When Al14Ca12O33 (No. 82) is calculated with rVV10 (remark: without LO-TO splitting), the highest zone-center phonon frequency is 897 cm⁻¹.